Calculated properties

compound & space group & system & functional & result \\
\hline
AlZnCuPd & - & thin (110)-oriented layer, thickness ≈ 11 Å, In substituted for the outermost Al & GGA-PBEsol & mean nearest-neighbour distance 2.540 angstrom; geometric thickness (center to center of the outermost atoms) 9.259 angstrom; substituent–host nearest-neighbor distance in the film 2.661 angstrom \\
cubic cesium hexafluorosilicate (Cs2SiF6) & No. 225 & - & GGA-PBEsol & average electron effective mass 0.50 m₀ \\
orthorhombic AlTi4 & No. 74 & (100) surface plane, 8.8 Å thick layer & r²SCAN & electron work function 4.30 eV \\
LaCaSi2 & - & thin (001)-oriented layer, ca. 13 Å thick, in the ordered crystal's own setting, outermost Si sites occupied by Ga & GGA-PBEsol & mean nearest-neighbour distance 2.766 angstrom; geometric thickness (center to center of the outermost atoms) 12.34 angstrom; substituent–host nearest-neighbor distance in the film 2.536 angstrom \\